compound; system; functional; remark; core-level C 1s binding-energy shift (relative to C bonded to 3 C and Ru in gaseous Ru(EtCp)2) [eV]
bare monoclinic HfO2(001); C atom (bonded to 3 C, and to Hf of the surface) of intact adsorbed Ru(EtCp)2, coverage 0.95 per nm²; PBEsol ΔSCF on r2SCAN+rVV10 geometries; "not checked against measurements; the surface is metastable, as it has a lower form; partly dissociated, with a bond stretched by over 18%; a bond of the surface opens; less sure, as electrons probably drifted into a level that the hole pulls down"; -0.18